Formula & Space group & System & Functional & Remark & Result \\
\hline
4H-SiC & - & interstitial Ir (Ir_i), 4H polytype, charge +2, spin 1/2, about Cs symmetry, nucleus: Si with 4 C at 1.76 to 2.04 Å and 1 Ir at 2.18 Å, 2.18 Å from the atom with the most spin & r2SCAN on HSE06 geometries & this charge is never the stable one; sensitive to the k-mesh & Voronoi spin population of the atom 0.033 electrons \\
bare anatase TiO2(101) & - & band of the Mo-O stretch of O bonded to Mo and Ti (one mode per cell) at the reacting site after the step MoO2Cl2 → MoO2Cl* + Cl*, 1.2 nm² cell & PBEsol & not checked against measurements; the product may have lower forms & integrated IR absorption intensity per cell, polarised along the surface normal 40 km/mol \\
shorted FeCAP made of (111)-oriented Pca21 Hf0.5Zr0.5O2 and Ru(0001) electrodes & - & 6 cation monolayers, chemically ordered alloy, epitaxially strained hcp Ru, ideal abrupt monodomain, nonpolar reference cubic fluorite, Pt substituted for the electrode metal in the plane next to the film at the top interface, P pointing toward the bottom, away from the top interface & r2SCAN+rVV10 & not checked against measurements & shift of the top interface's electron barrier from the unmodified interface's 0.52 eV \\
Si(111), with one OH on each top Si atom & - & ordered monolayer of the aminosilane C22H49NSi (O-H* + R-SiMe2(NMe2) → O-SiMe2R* + HNMe2, R = octadecyl), molecules packed at 3.13 per nm², 2 to a cell & rev-vdW-DF2 & this kind of calculation missed its lab check; such tilts were far too large & average cant angle of the tails, measured from the surface normal 56 deg \\
amorphous In-Ga oxide (In:Ga = 1:2) & - & Ga atom (bonded to 4 O at 1.82 to 1.96 Å), defect-free, quenched sample 6 & LAK on r2SCAN geometries & such values missed their lab check; a learned potential made the glass; the sign means little, as η is near 1 & ⁷¹Ga QCC (C_Q) 32.1 MHz \\
surface-hydroxylated α-Al2O3(0001) with bridge-bonded OH at an areal density of 15.3 nm⁻² & - & band of the Al-O stretch of OH bonded to two Al (mixed with the bend of OH bonded to two Al; 3 modes per cell) at the reacting site after the step O-H* + O-MoF5* → (O)2MoF4* + HF (earlier: MoF6 binds at O-H and loses F as HF), computational cell 1.4 nm² in area & r2SCAN+rVV10 & such values missed their lab check in r2SCAN+rVV10; the product may have lower forms; less sure, as it couples to atoms that were held & lowest harmonic frequency in the band 701 cm⁻¹; maximum harmonic wavenumber among the band's modes 719 cm⁻¹ \\
single chlorine atom adsorbed on a suspended GaTe monolayer & - & - & r2SCAN+rVV10 & not checked against measurements & binding energy of the free neutral atom to the sheet (positive if bound) 1.31 eV \\
one yttrium atom on free-standing monolayer 1H-MoSe2 with oxygen in place of one selenium of the upper face & - & binding site reached from above, in-plane periodic sheet, 81 atoms per cell excluding the adatom & HSE06+rVV10 on r2SCAN+rVV10 geometries & - & highest occupied eigenvalue aligned to the electrostatic vacuum potential on the atom's side -4.18 eV; lowest unoccupied level relative to vacuum on the atom side -3.54 eV \\
amorphous oxide of In and Ga in the atomic ratio 1:1 & - & O atom (bonded to 2 In and 1 Ga; 3.28 Å from the defect) at an O vacancy with one H 2.6 Å away (charge -1; as H on metal; the missing O was bonded to 2 In and 1 Ga; the metals nearest to the vacant site are Ga at 1.6 Å, In at 1.9 Å, In at 2.0 Å, Ga at 3.6 Å and In at 3.7 Å) & r2SCAN & not checked against measurements; a learned potential made the glass; metals trap two of the electrons, and in HSE06 such forms are almost never as stable as charge +1; without the cell's charged background, about 0.2 eV higher per unit of positive charge; with the core hole its sign may differ & ΔEB(O 1s, initial state) with respect to the pristine-film O average -0.45 eV; defect-induced initial-state shift in the O 1s binding energy of the same atom 0.18 eV \\
pristine m-HfO2(001) & - & ordered monolayer of the phosphonic acid C6H2F5O3P (R-PO(OH)2 → RPO3H* + H*, R = pentafluorophenyl, H* on a surface anion), molecules packed at 2.53 per nm², 2 to a cell & BEEF-vdW on rev-vdW-DF2 geometries & not checked against measurements; the surface may rebuild to a lower form; protons moved, so the layer isn't quite the equation's product; includes a rearrangement of the surface & per-molecule reaction energy ΔEr (from the uncoated surface and gaseous reactant, ΔEr < 0 favorable) -3.26 eV \\
wurtzite AlN & - & Be-vacancy pair (Be_Al–V_N), charge -1, spin 1/2, about Cs symmetry, nucleus: Be with 3 N at 1.71 to 1.72 Å, part of the defect, 3.39 Å from the atom with the most spin & HSE06 & - & smallest-magnitude principal ⁹Be hyperfine value -0.02 MHz; ⁹Be hyperfine eigenvalue with the intermediate magnitude 0.41 MHz; largest-magnitude principal ⁹Be hyperfine value 0.63 MHz \\
wurtzite GaN & P63mc & Li on Ga's site next to Si on Ga's site, charge 0, spin 1/2, about Cs symmetry, nucleus: Ga with 4 N at 1.93 to 1.96 Å, 1.94 Å from the atom with the most spin, mean of 2 alike & DD-PBE0 on HSE06 geometries & the isotropic part lacks core polarization & isotropic hf interaction constant a of ⁶⁹Ga -89.7 MHz; Ga-69 dipolar hyperfine constant A_dip (A∥ = A_iso + 2A_dip) 0.70 MHz \\
zinc-blende GaP & F-43m & Si-Si pair (Si_Ga–Si_Ga), charge +1, spin 1/2, about C2v symmetry, nucleus: P with 2 Si at 2.30 to 2.31 Å and 2 Ga at 2.42 Å, 2.3 Å from the atom with the most spin & HSE06 & - & Voronoi spin population of the atom 0.131 electrons; integrated s spin density inside the atomic PAW sphere 0.034 electrons; l = 1 component of the spin population in the atom's PAW sphere 0.013 electrons; atomic d spin population ρd (PAW sphere) 0.017 electrons \\
commensurately grown Si0.5Ge0.5 on the (001) surface of silicon & - & Ge atom (bonded to 3 Si at 2.40 to 2.66 Å and 1 Ge at 2.44 Å; 3.5 Å from the defect's centre; 0.9 Å into the Si0.5Ge0.5 from the interface) at a Ge vacancy (charge -2; 3.5 Å into the Si0.5Ge0.5 from the interface) in a stack & HSE06 ΔSCF & atoms' shifts narrowly missed their lab check; one small model of the interface & XPS binding-energy shift of Ge 2p from the same atom's defect-free value -0.88 eV \\
B diffusion along the Σ5 (001) twist grain boundary in fcc Rh & - & - & RPBE & the same calculation in r2SCAN missed its lab check; may depend on the cell's width & activation energy Q for diffusion parallel to [-130], incl. any defect formation 1.26 eV \\
aqueous [Au(CH2N5)2]⁻ ion & - & linear, singlet, ligand bound by 2 ring N; ligand, in any protonation state: 5-aminotetrazolate & ωB97M-V/SMD//B3LYP-D4 with no outer waters & - & WBI between Au and the donor N atom in the ligand ring 0.41 \\
bilayer of SnSSe (S-Sn-Se from the bottom) in AbC AcB stacking & - & stacking listed bottom to top, anions in uppercase & optB86b-vdW & not checked against measurements; sensitive to the choice of valence shells & interlayer gap Δz between the interfacial atomic planes 2.978 angstrom \\
ordered Hf0.5Zr0.5O2 & Pc & Pt-on-Hf substitution (Pt_Hf), polar orthorhombic phase, Hf and Zr in alternate (001) planes, charge -3, spin 1/2, about C1 symmetry, nucleus: Hf with 7 O at 1.99 to 2.29 Å, 3.21 Å from the atom with the most spin & DD-PBE0 on HSE06 geometries & hardly checked against measurements for such a metal; this charge is never the stable one; the isotropic part lacks core polarization & isotropic hyperfine coupling constant of ¹⁷⁷Hf -3.98 MHz; axial part (A∥ − A_iso)/2 of the ¹⁷⁷Hf hyperfine tensor -0.26 MHz \\
hexagonal Pd2Si & P-62m & Li-on-Si substitution (Li_Si), most favorable crystallographically distinct site, rich conditions limited only by the pure elements or spontaneous vacancies, no other intermetallics or compounds included & r2SCAN & not checked against measurements & solution energy of Li under Pd-rich conditions, relative to bulk Li -1.43 eV; solution energy of Li under Si-rich conditions, relative to bulk Li 0.64 eV \\
cubic BAs & F-43m & sheared along [11-2] on the (111) plane with hydrostatic pressure held at 8 GPa, remaining stresses relaxed, stress and strain referenced to the hydrostatically compressed crystal & HSE06 on r2SCAN geometries & on a coarse k-mesh that may miss the band edges & bandgap at the r2SCAN peak stress 0.00 eV \\
bare Mo(110) & - & one impact of a neutral 35 eV Ar atom, incident along the normal, aimed at a point 0.1 Å from the middle of the widest gap between the top atoms, on a line that passes 1.56 Å from Mo at the top and 1.72 Å from Mo at the top, slab at 0 K, at the moment of the greatest force on the projectile & r2SCAN+rVV10 on r2SCAN geometries & not checked against measurements; one trajectory, not a mean & relative potential energy (reference: substrate at rest, projectile far from the surface) 17.41 eV \\
amorphous HfSiO4 with one added Ag atom & - & charge state q = 0, arithmetic mean over cells & HSE06 on r2SCAN geometries & not checked against measurements; a learned potential made the glass; charge or spin leaves the guest in some cells & barrier for 10 Å migration out of its deepest site 1.25 eV \\
Ru & Fm-3m & under a constant hydrostatic pressure of 4 GPa, in tension along [100], other stresses relaxed, stress and strain counted from the hydrostatic state & r2SCAN & past the first instability in r2SCAN & minimum acoustic wave modulus ρv_min² (7.5% strain in tension) 126.7 GPa; minimum acoustic wave modulus ρv_min² (12.5% strain in tension) 117.1 GPa; minimum acoustic wave modulus ρv_min² (20% strain in tension) 45.3 GPa \\
α-cristobalite SiO2(101) surface with 4.9 NH2/nm² & - & band of the N-C stretch of CH2 bonded to C and N (mixed with the N-C stretch of CH3 bonded to N; 2 modes per cell) at the reacting site after the step N-H* + Hf(NEtMe)4 → N-Hf(NEtMe)3* + HNEtMe, computational cell 1.6 nm² in area & r2SCAN+rVV10 & such values missed their lab check in r2SCAN+rVV10; one of several forms of this termination; the product may have lower forms & harmonic vibrational frequency (intensity-weighted average) 1173 cm⁻¹ \\